Simulation summary

L12 Al3Sc (Pm-3m), (110) top surface, current along [001], single crystal with fully diffuse surfaces by r²SCAN + a Boltzmann size-effect model (remark: not checked against measurements; its bulk resistivity comes from a calculation that missed its lab check) → electrical resistivity at T = 295 K for a square cross-section interconnect line with 5 nm width 38.6 uOhm cm, electrical resistivity at T = 295 K for a square cross-section interconnect line with 10 nm width 22.2 uOhm cm, electrical resistivity at T = 295 K for a square cross-section interconnect line with 20 nm width 13.9 uOhm cm
δ-Pd2Al3, (0001) surface orientation, in-plane transport direction orthogonal to [11-20], no grain boundaries, purely diffuse surface scattering by r²SCAN + a Boltzmann size-effect model (remark: not checked against measurements; its bulk resistivity comes from a calculation that missed its lab check) → electrical resistivity at T = 295 K for a square cross-section interconnect line with 5 nm width 28.7 uOhm cm, electrical resistivity at T = 295 K for a square cross-section interconnect line with 10 nm width 17.2 uOhm cm, electrical resistivity at T = 295 K for a square cross-section interconnect line with 20 nm width 11.3 uOhm cm
Al3Ni (Pnma), (010) top surface, current along [001], single crystal with fully diffuse surfaces by r²SCAN + a Boltzmann size-effect model (remark: not checked against measurements; its bulk resistivity comes from a calculation that missed its lab check) → electrical resistivity at T = 295 K for a square cross-section interconnect line with 5 nm width 40.6 uOhm cm, electrical resistivity at T = 295 K for a square cross-section interconnect line with 10 nm width 28.1 uOhm cm, electrical resistivity at T = 295 K for a square cross-section interconnect line with 20 nm width 21.5 uOhm cm
Ni2B (I4/mcm), Fuchs–Sondheimer p = 0, no grain-boundary scattering, averaged over orientations by PBEsol + a Boltzmann size-effect model (remark: not checked against measurements; its bulk resistivity comes from a calculation that missed its lab check) → electrical resistivity at T = 295 K for a square cross-section interconnect line with 5 nm width 25.4 uOhm cm, electrical resistivity at T = 295 K for a square cross-section interconnect line with 10 nm width 16.8 uOhm cm, electrical resistivity at T = 295 K for a square cross-section interconnect line with 20 nm width 12.4 uOhm cm, electrical resistivity at T = 295 K for a square cross-section interconnect line with 50 nm width 9.81 uOhm cm